Simulation summary

- α-quartz SiO₂(101̄0) with a vicinal silanol density of 7.6 nm⁻², etch step (*O)3Si(OH) + HF(g) → (*O)2SiF(OH) + *OH (HF breaking the Si-O back bond, with a neighbouring group of the surface as the proton's relay), 1.31 nm² supercell: HSE06-D3(BJ)//r2SCAN+rVV10 computed gap of the thin slab with its surface states (before the step) 7.54 eV, highest occupied level of the slab (before the step, relative to vacuum) -9.41 eV, lowest unoccupied level of the slab (before the step, relative to vacuum) -1.87 eV, computed gap of the thin slab with its surface states (with the products adsorbed) 7.35 eV
- the reaction Al(CH3)3* + RhCl(PF3)2* → Al(CH3)3Cl* + Rh(PF3)2* on Rh(100): optB88-vdW//rev-vdW-DF2 (remark: this method puts whole depositions too far uphill; a bond is so stretched that an adsorbate may be little more than its pieces; a ligand is bound by another atom than usual) reaction energy (each species adsorbed separately) 0.93 eV
- a-GaZnO (Ga:Zn = 1:5), Zn atom (bonded to 4 O; 3.00 Å from the defect) at an O vacancy holding two H (charge 0; as two H on metals; the missing O was bonded to 4 Zn; nearest metals Zn at 2.0 Å, Zn at 2.1 Å, Zn at 2.4 Å, Zn at 2.8 Å and Zn at 2.9 Å): r2SCAN (remark: such values missed their lab check; a learned potential made the glass; includes a lasting rearrangement of the glass; the sign means little, as η is near 1) quadrupole coupling C_Q of ⁶⁷Zn 12.3 MHz, field-gradient asymmetry η 0.99
- zinc-blende GaAs (space group F-43m), Bi on Ga's site, net spin 0 μB at charge +2 and 1 μB at charge +1: HSE06 (remark: such energies were too low in their lab check) vertical emission energy if radiative (electron capture at charge +2) 0.88 eV, vertical photoionization energy (electron release from charge +1) 1.14 eV, vertical emission energy if radiative (hole capture at charge +1) 0.21 eV, vertical photoionization energy (hole release from charge +2) 0.46 eV